DFT results

formula	space group	case	theory	cell volume per atom [Å^3/atom]
Sr5La	P4/mmm	-	PBEsol	48.1
Sc4IrAg2Zn	R-3m	at 12 GPa	PET-MAD-S 1.6 (machine-learned potential)	16.8